Computed values

MgLi2 in No. 227 by WC => electronic density of states near the Fermi level (within about 0.2 eV) 0.520 states/eV per atom
rock-salt titanium carbide in No. 225 by r2SCAN => electronic density of states near the Fermi level (within about 0.2 eV) 0.129 states/eV per atom, Hill shear modulus 193.6 GPa, E_VRH 466.6 GPa, elastic modulus C11 532.8 GPa, elastic modulus C12 129.0 GPa, elastic modulus C44 188.3 GPa; vs measured: shear modulus = 184 GPa, Young's modulus = 448 GPa (bulk value), C11 = 512 GPa (single crystal), C12 = 113 GPa (NaCl structure), C44 = 178 GPa (single crystal, 298 K)
FeB-type hafnium monosilicide in No. 62, uniaxially strained by -1% along [100] by LAK => electronic density of states near the Fermi level (within about 0.2 eV) 0.196 states/eV per atom
MgTl3 in No. 194, uniaxially strained by +3% along [11-20] by WC => electronic density of states near the Fermi level (within about 0.2 eV) 0.448 states/eV per atom
Cu2NF in P-4m2 by r2SCAN+D3(BJ) => electronic density of states near the Fermi level (within about 0.2 eV) 0.301 states/eV per atom, Fermi velocity averaged over the Fermi surface 3.767 10⁵ m/s
PtTaSe2Te2 in No. 10 by r2SCAN+rVV10 (remark: doubtful: the average over energy may be far from the value at the Fermi level itself, and can even change the other way) => electronic density of states near the Fermi level (within about 0.2 eV) 0.591 states/eV per atom
AgNb in No. 129, -1% equibiaxial strain in (001) by PBE => electronic density of states near the Fermi level (within about 0.2 eV) 0.813 states/eV per atom, Fermi velocity averaged over the Fermi surface 4.004 10⁵ m/s
TiGe2 in Immm by optB88-vdW => electronic density of states near the Fermi level (within about 0.2 eV) 0.633 states/eV per atom, Fermi velocity averaged over the Fermi surface 5.075 10⁵ m/s, relative total energy (Fddd phase taken as zero) 149.9 meV per atom
orthorhombic chromium monoboride, uniaxially strained by +2% along [010] by r2SCAN => electronic density of states near the Fermi level (within about 0.2 eV) 0.615 states/eV per atom, Fermi velocity averaged over the Fermi surface 3.579 10⁵ m/s, strain energy 5.620 meV per atom, uniaxial stress (+ tensile, − compressive) 10.55 GPa
AlB2-type titanium diboride by r2SCAN => electronic density of states near the Fermi level (within about 0.2 eV) 0.131 states/eV per atom
InLi2La in No. 225, at a pressure of 1 GPa by PBE => electronic density of states near the Fermi level (within about 0.2 eV) 0.286 states/eV per atom, Fermi velocity averaged over the Fermi surface 3.736 10⁵ m/s
NbSe2, sheet by SCAN => electronic density of states near the Fermi level (within about 0.2 eV) 0.912 states/eV per atom
TaTiBa2O6 in No. 123, -2% equibiaxial strain in (001) by PBE => electronic density of states near the Fermi level (within about 0.2 eV) 0.226 states/eV per atom, strain energy 12.72 meV per atom, ⟨σ_∥⟩ (tension positive) -7.807 GPa
Bi2ZnSr2 in No. 72 by PBE+D3(BJ) => electronic density of states near the Fermi level (within about 0.2 eV) 0.098 states/eV per atom
C15 Al2Sc in No. 227 by LDA => electronic density of states near the Fermi level (within about 0.2 eV) 0.604 states/eV per atom
GeSiN2 in No. 187 by PBEsol => electronic density of states near the Fermi level (within about 0.2 eV) 0.455 states/eV per atom, Fermi velocity averaged over the Fermi surface 5.137 10⁵ m/s
half-Heusler TiNiSb by LDA => electronic density of states near the Fermi level (within about 0.2 eV) 1.233 states/eV per atom, Fermi velocity averaged over the Fermi surface 2.289 10⁵ m/s
NiPtTe2 in No. 164, uniaxially strained by +1.5% along [1-100] by PBE => electronic density of states near the Fermi level (within about 0.2 eV) 0.646 states/eV per atom, strain energy 0.663 meV per atom, uniaxial stress (+ tensile, − compressive) 0.803 GPa
CoAuZn2 in P4/mmm by LDA (VWN) => electronic density of states near the Fermi level (within about 0.2 eV) 0.484 states/eV per atom, Fermi velocity averaged over the Fermi surface 4.057 10⁵ m/s, highest spin moment of any atom 0.000 μ_B
Pb3Ge5 in Cm by PBEsol => electronic density of states near the Fermi level (within about 0.2 eV) 0.386 states/eV per atom
NbCrN in P4/nmm, +2.4% biaxial strain in the (001) plane by PBE => electronic density of states near the Fermi level (within about 0.2 eV) 0.456 states/eV per atom, strain energy 25.47 meV per atom, ⟨σ_∥⟩ (tension positive) 14.53 GPa
FePt2Ni5 in P4/mmm, -1.5% biaxial strain in the (001) plane by LDA => electronic density of states near the Fermi level (within about 0.2 eV) 1.317 states/eV per atom, degree of spin polarisation around E_F -50.41 %, highest spin moment of any atom 2.813 μ_B
Mo3PbC2Ge2 in No. 35 by PBEsol => electronic density of states near the Fermi level (within about 0.2 eV) 0.687 states/eV per atom
γ′-Fe4C by TPSS => electronic density of states near the Fermi level (within about 0.2 eV) 1.103 states/eV per atom, degree of spin polarisation around E_F -62.34 %, highest spin moment of any atom 3.056 μ_B